First-principles data

We ran DFT-PBEsol on N_O (3-fold site) in polar orthorhombic ZrO₂ (1 out of 16) and found that its M_tot per cell is 1 Bohr magnetons and its largest on-site spin moment is 0.581 Bohr magnetons.
When neutral Vac_Si in rutile-type SiO₂ (periodic cell with 24 atoms) is calculated with DFT-PBE (remark: doubtful: the moment doesn't fit the electron count, so bands are partly filled on this k-mesh), the M_tot per cell is 3.257 Bohr magnetons and the largest on-site spin moment is 0.449 Bohr magnetons.
When P substituting for O (next to 2 Cd and 4 Mg) in Mg2CdZnO4 (P4/mmm) (1 in 16) is calculated with r²SCAN+D3(BJ)-ATM (remark: doubtful), the M_tot per cell is 0.259 Bohr magnetons and the largest on-site spin moment is 0.057 Bohr magnetons.
We ran DFT-HSE06 on Mn substituting for Ag in AgCuBr2 (R3m) (1 in 7) (remark: doubtful: differences from other cells or methods may come from unequal k-meshes, smearings or other settings) and found that its M_tot per cell is 6 Bohr magnetons and its largest on-site spin moment is 4.552 Bohr magnetons.